- tetragonal Y<sub>3</sub>ZnGa<sub>2</sub> (I4/mmm), I4/mmm configuration, 56% heteroatomic pairs: LDA density of states within about 0.4 eV of the Fermi level 0.617 states/eV per atom
- cobalt aluminum gallium silicide Co6AlGaSi4 (#191): r²SCAN density of states within about 0.4 eV of the Fermi level 0.589 states/eV per atom, largest spin moment on one atom 0.505 μB